[DFT (r2SCAN)] IrPdO₄ (No. 65), +0.75% biaxial strain in the (001) plane: lowest optical phonon frequency at Γ (imaginary shown as negative) = -68.02 1/cm
[hybrid DFT (HSE06)] dimanganese nitride (No. 194), at 4 GPa: lowest optical phonon frequency at Γ (imaginary shown as negative) = 171.3 1/cm
[PET-OMat-S (machine-learned potential)] Cu₂GeSSe₂ (No. 36): lowest optical phonon frequency at Γ (imaginary shown as negative) = 48.32 1/cm
[PET-MAD-S 1.6 (machine-learned potential)] L21 NbRu₂Al: lowest optical phonon frequency at Γ (imaginary shown as negative) = 194.9 1/cm
[r2SCAN+D4] Rb₄TlF₅ (No. 79): lowest optical phonon frequency at Γ (imaginary shown as negative) = 50.97 1/cm, average electronic part of the relative permittivity = 2.358, long-wavelength refractive index n_∞ averaged over polarisation directions = 1.536, refractive index difference n_e − n_o = 0.010
[PET-OMAD-S (machine-learned potential)] MgPtAgIn (No. 216), on the lattice of MgPtCuIn: lowest optical phonon frequency at Γ (imaginary shown as negative) = 103.8 1/cm
[DFT-PBEsol] AuAlS₂ (No. 15), -1.5% biaxial strain in the (001) plane: lowest optical phonon frequency at Γ (imaginary shown as negative) = 54.08 1/cm
[DFT-PBEsol] Ba2TaO4 (I4/mmm), at 2 GPa: lowest optical phonon frequency at Γ (imaginary shown as negative) = 94.76 1/cm
[DFT-PBEsol] MoHgInF₆ (No. 149) (remark: doubtful: two programs disagree under PBEsol): lowest optical phonon frequency at Γ (imaginary shown as negative) = -76.93 1/cm
[rVV10] BiRhI₆ (No. 5): lowest optical phonon frequency at Γ (imaginary shown as negative) = 19.76 1/cm
[DFT-PBEsol] Mg₂PbZnSe₄ (No. 121): lowest optical phonon frequency at Γ (imaginary shown as negative) = 48.82 1/cm, average electronic part of the relative permittivity = 6.676, long-wavelength refractive index n_∞ averaged over polarisation directions = 2.584, refractive index difference n_e − n_o = -0.165
[DFT (r2SCAN)] Nb₆C₂ON₃ (No. 8), +2.4% biaxial strain in the (001) plane: lowest optical phonon frequency at Γ (imaginary shown as negative) = 175.8 1/cm
[rVV10] HfPt₂Se₅Te (No. 156), -2.4% biaxial strain in the (0001) plane, other dimensions held: lowest optical phonon frequency at Γ (imaginary shown as negative) = 24.88 1/cm
[HSE06+D3(BJ)] ZrSn2Se6 (R-3), on the lattice of TiSn2Se6: lowest optical phonon frequency at Γ (imaginary shown as negative) = 25.95 1/cm
[PET-OMat-S (machine-learned potential)] antifluorite dicalcium silicide: lowest optical phonon frequency at Γ (imaginary shown as negative) = 186.8 1/cm
[DFT-PBEsol] Sb2O3 (P-421c): lowest optical phonon frequency at Γ (imaginary shown as negative) = 23.64 1/cm, average electronic part of the relative permittivity = 6.259, long-wavelength refractive index n_∞ averaged over polarisation directions = 2.502, refractive index difference n_e − n_o = 0.099; vs lab value: Sb2O3 (valentinite): refractive index = 2.35 (biaxial crystal); Sb2O3 (valentinite, Pccn): size of the birefringence = 0.17 (single crystal)
[hybrid DFT (HSE06)] BaLaCu₄ (No. 191): lowest optical phonon frequency at Γ (imaginary shown as negative) = 53.35 1/cm
[Stillinger-Weber (force field)] Hg4SSe2Te (Pmm2), on the lattice of Cd4SSe2Te: lowest optical phonon frequency at Γ (imaginary shown as negative) = 40.33 1/cm
[DFT-PBEsol] MoV₂C₂ (No. 166): lowest optical phonon frequency at Γ (imaginary shown as negative) = 175.6 1/cm, ρ_ab (phonon-limited, 300 K) = 33.73 uOhm cm, ρ_c (phonon-limited, 300 K) = 26.56 uOhm cm, λ_ep = 1.017, 300 K electron mean free path = 2.617 nm
[DFT-PBEsol] B20 RuGe: lowest optical phonon frequency at Γ (imaginary shown as negative) = 117.6 1/cm
[hybrid DFT (HSE06)] ordered CaSe₀.₂₅Te₀.₇₅ (No. 65): lowest optical phonon frequency at Γ (imaginary shown as negative) = 61.04 1/cm
[DFT-PBEsol] Ru₄NiPt₃P₄ (No. 215): lowest optical phonon frequency at Γ (imaginary shown as negative) = 67.23 1/cm
[DFT (r2SCAN)] Cs₂Ba₂BiSb (No. 115): lowest optical phonon frequency at Γ (imaginary shown as negative) = 18.30 1/cm
[DFT (r2SCAN)] HfRhBi (No. 216): lowest optical phonon frequency at Γ (imaginary shown as negative) = 135.8 1/cm, Tr(κ_L)/3 at room temperature = 11.97 W/(m·K), directionally averaged lattice thermal conductivity at room temperature without isotope scattering = 12.03 W/(m·K)